At the HSE06 on r2SCAN geometries level, a Ga atom (bonded to 4 O; to 5 O without the defect; 3.24 Å from the defect) at an O vacancy (charge 0; the missing O was bonded to 1 In, 1 Ga and 1 Zn; nearest metals Zn at 1.3 Å, Ga at 2.0 Å, In at 2.4 Å, Ga at 3.2 Å and Ga at 3.5 Å) in amorphous InGaZnO4 (cooled at 270 K/ps) (remark: such values missed their lab check; a learned potential made the glass) shows a quadrupole coupling C_Q of ⁷¹Ga of 17.2 MHz.
According to HSE06 on r2SCAN geometries, a Ga atom (bonded to 4 O; 3.80 Å from the defect) at an O vacancy holding one H (charge +1; as H on metal; the missing O was bonded to 2 In and 1 Ga; nearest metals In at 2.0 Å, In at 2.4 Å, Ga at 2.4 Å, Ga at 3.2 Å and Zn at 3.5 Å) in amorphous InGaZnO_x (In/Ga/Zn molar ratio 3/1/2) (remark: such values missed their lab check; a learned potential made the glass) has a quadrupole coupling C_Q of ⁷¹Ga of 23.4 MHz.
At the r2SCAN meta-GGA level, a Ga atom (bonded to 4 O; 2.40 Å from the defect) at an O vacancy holding one H (charge +1; as H on metal; the missing O was bonded to 3 Ga; nearest metals Ga at 1.9 Å, Ga at 2.4 Å, Ga at 2.6 Å, Ga at 3.0 Å and Zn at 3.3 Å) in amorphous Ga-Zn-O with Ga:Zn = 2:1 (remark: such values missed their lab check; a learned potential made the glass; includes a lasting rearrangement of the glass; the sign means little, as η is near 1) shows a quadrupole coupling C_Q of ⁷¹Ga of 14.4 MHz and a field-gradient asymmetry η of 0.90.
At the r2SCAN meta-GGA level, a Ga atom (bonded to 4 O; to 5 O without the defect; 3.42 Å from the defect) at an O vacancy holding one H (charge +1; as H on metal; the missing O was bonded to 1 In and 3 Ga; nearest metals Ga at 2.0 Å, In at 2.3 Å, Ga at 2.4 Å, Ga at 2.9 Å and In at 3.6 Å) in amorphous In-Ga-O with In:Ga = 1:5 (remark: such values missed their lab check; a learned potential made the glass) shows a quadrupole coupling C_Q of ⁷¹Ga of -26.9 MHz and a field-gradient asymmetry η of 0.29.
At the r2SCAN meta-GGA level, a Ga atom (bonded to 4 O; 3.25 Å from the defect) at interstitial H (charge -1; as a hydroxyl; nearest metals Zn at 2.3 Å, Zn at 2.5 Å, In at 2.5 Å, In at 2.8 Å and Ga at 3.0 Å) in amorphous In-Ga-Zn oxide (In:Ga:Zn = 3:1:1) (remark: such values missed their lab check; a learned potential made the glass; metals trap two of the electrons, and in HSE06 such forms are almost never as stable as charge +1; includes a lasting rearrangement of the glass) shows a quadrupole coupling C_Q of ⁷¹Ga of 17.6 MHz and a field-gradient asymmetry η of 0.68.
At the r2SCAN with semicore states level, a Ga atom (bonded to 4 O at 1.80 to 1.89 Å) in amorphous InGaZnO_x (In/Ga/Zn molar ratio 2/2/1) (quenched structure 8, no defects) (remark: such values missed their lab check; a learned potential made the glass) shows a quadrupole coupling C_Q of ⁷¹Ga of 21.7 MHz.
According to r2SCAN meta-GGA, a Ga atom (bonded to 5 O; to 6 O without the defect; 2.13 Å from the defect) at an O vacancy (charge +2; the missing O was bonded to 1 In and 2 Ga; nearest metals Ga at 2.1 Å, In at 2.4 Å, Ga at 2.6 Å, In at 3.3 Å and In at 3.3 Å) in amorphous In-Ga-O with In:Ga = 2:1 (remark: such values missed their lab check; a learned potential made the glass) has a quadrupole coupling C_Q of ⁷¹Ga of -16.9 MHz and a field-gradient asymmetry η of 0.21.
At the HSE06 on r2SCAN geometries level, a Ga atom (bonded to 4 O; 3.87 Å from the defect) at an O vacancy (charge +2; the missing O was bonded to 3 Ga; nearest metals Ga at 2.5 Å, Ga at 2.7 Å, Ga at 3.3 Å, Zn at 3.3 Å and Zn at 3.4 Å) in amorphous InGaZnO_x (In/Ga/Zn molar ratio 1/2/1) (remark: such values missed their lab check; a learned potential made the glass; includes a lasting rearrangement of the glass) shows a quadrupole coupling C_Q of ⁷¹Ga of 13.5 MHz.